Calculations on MoCr2Si6 [#21] with r2SCAN with spin–orbit coupling (remark: The undoped crystal's own electrons and holes change the coefficient by 10 μV/K or more up to 10¹⁹ per cm³ at 600 K and up to 10²⁰ at 900 K, and the second set's often at heavier doping and lower temperature too. Those values hang on the gap, and on giving electrons and holes the same relaxation time. HSE06 gives these bands a gap of 1.10 eV) yield a undoped Seebeck coefficient (a, 300 K) of -182 μV/K, a undoped Seebeck coefficient (a, 600 K) of -121 μV/K, a undoped Seebeck coefficient (a, 900 K) of -92 μV/K, a undoped Seebeck coefficient (b, 300 K) of -185 μV/K, a undoped Seebeck coefficient (b, 600 K) of -80 μV/K and a undoped Seebeck coefficient (b, 900 K) of -27 μV/K.

Calculations on BaSrZnAs2 [#36] with r2SCAN with spin–orbit coupling (remark: The undoped crystal's own electrons and holes change the coefficient by 10 μV/K or more up to 10¹⁸ per cm³ at 900 K, and the second set's often at heavier doping and lower temperature too. Those values hang on the gap, and on giving electrons and holes the same relaxation time. r2SCAN usually makes a gap too narrow. HSE06 gives these bands a gap of 1.08 eV) yield a undoped Seebeck coefficient (600 K) of -195 μV/K and a undoped Seebeck coefficient (900 K) of -151 μV/K.

With r2SCAN with spin–orbit coupling, we obtain for CaRh2O4 [Pnma] (remark: The undoped crystal's own electrons and holes change the coefficient by 10 μV/K or more up to 10¹⁹ per cm³ at 900 K, and the second set's often at heavier doping and lower temperature too. Those values, of which some even have their sign reversed, hang on the gap, and on giving electrons and holes the same relaxation time. r2SCAN usually makes a gap too narrow. HSE06 gives these bands a gap of 2.76 eV; The holes are so heavy that they may hop rather than move in bands, which the calculation assumes) a undoped Seebeck coefficient (a, 900 K) of -679 μV/K, a undoped Seebeck coefficient (b, 900 K) of -545 μV/K and a undoped Seebeck coefficient (c, 900 K) of -624 μV/K.

With HSE06 with spin–orbit coupling, we obtain for CuGe2P3 [Cc] a undoped Seebeck coefficient (best conducting, 300 K) of 333 μV/K, a undoped Seebeck coefficient (best conducting, 600 K) of 119 μV/K, a undoped Seebeck coefficient (best conducting, 900 K) of 45 μV/K, a undoped Seebeck coefficient (second, 300 K) of -741 μV/K, a undoped Seebeck coefficient (second, 600 K) of -306 μV/K and a undoped Seebeck coefficient (second, 900 K) of -160 μV/K.

With HSE, we obtain for type-II clathrate Ge [Fd-3m] a undoped Seebeck coefficient (900 K) of -596 μV/K.

With r2SCAN with spin–orbit coupling, we obtain for luzonite-type InGa3P4 [#215] a undoped Seebeck coefficient (900 K) of -272 μV/K.

Calculations on CuHg2GaS4 [#82] with r2SCAN with spin–orbit coupling (remark: The undoped crystal's own electrons and holes change the coefficient by 10 μV/K or more up to 10¹⁸ per cm³ at 300 K, up to 10²⁰ at 600 K and up to 10²⁰ at 900 K, and the second set's often at heavier doping and lower temperature too. Those values, of which some even have their sign reversed, hang on the gap, and on giving electrons and holes the same relaxation time. r2SCAN usually makes a gap too narrow. HSE06 gives these bands a gap of 0.97 eV) yield a undoped Seebeck coefficient (a, 300 K) of -217 μV/K, a undoped Seebeck coefficient (a, 600 K) of -119 μV/K, a undoped Seebeck coefficient (a, 900 K) of -94 μV/K, a undoped Seebeck coefficient (c, 300 K) of -211 μV/K, a undoped Seebeck coefficient (c, 600 K) of -111 μV/K and a undoped Seebeck coefficient (c, 900 K) of -88 μV/K.

With r2SCAN with spin–orbit coupling, we obtain for PdSeO4 [C2/c] (remark: The undoped crystal's own electrons and holes change the coefficient by 10 μV/K or more up to 10¹⁸ per cm³ at 900 K, and the second set's often at heavier doping and lower temperature too. Those values hang on the gap, and on giving electrons and holes the same relaxation time. r2SCAN usually makes a gap too narrow. HSE06 gives these bands a gap of 3.26 eV; The holes are so heavy that they may hop rather than move in bands, which the calculation assumes) a undoped Seebeck coefficient (900 K) of -263 μV/K.

Calculations on LaMgGa [#189] with r2SCAN with spin–orbit coupling (remark: The undoped crystal's own electrons and holes change the coefficient by 10 μV/K or more up to 10²⁰ per cm³ at 300 K, up to 10²¹ at 600 K and up to 10²¹ at 900 K, and the second set's often at heavier doping and lower temperature too. Those values, of which some even have their sign reversed, hang on the overlap, and on giving electrons and holes the same relaxation time. r2SCAN can close a real gap. HSE06 gives these bands no gap) yield a undoped Seebeck coefficient (a, 300 K) of 0 μV/K, a undoped Seebeck coefficient (a, 600 K) of -5 μV/K, a undoped Seebeck coefficient (a, 900 K) of -13 μV/K, a undoped Seebeck coefficient (c, 300 K) of -48 μV/K, a undoped Seebeck coefficient (c, 600 K) of -32 μV/K and a undoped Seebeck coefficient (c, 900 K) of -5 μV/K.

With HSE06 with spin–orbit coupling, we obtain for Ge4SeS3 [P-1] a undoped Seebeck coefficient (900 K) of -423 μV/K.

Calculations on Bi6GeSe10 [#166] with HSE06 with spin–orbit coupling yield a undoped Seebeck coefficient (a, 300 K) of -116 μV/K, a undoped Seebeck coefficient (a, 600 K) of -102 μV/K and a undoped Seebeck coefficient (a, 900 K) of -99 μV/K.

With r2SCAN with spin–orbit coupling, we obtain for LaNb7O12 [#14] (remark: The undoped crystal's own electrons and holes change the coefficient by 10 μV/K or more up to 10¹⁹ per cm³ at 600 K and up to 10²⁰ at 900 K, and the second set's often at heavier doping and lower temperature too. Those values hang on the gap, and on giving electrons and holes the same relaxation time. r2SCAN usually makes a gap too narrow. In the DFT code and without spin-orbit coupling, HSE06 gives these bands a gap of 1.21 eV) a undoped Seebeck coefficient (300 K) of 48 μV/K, a undoped Seebeck coefficient (600 K) of 24 μV/K and a undoped Seebeck coefficient (900 K) of 9 μV/K.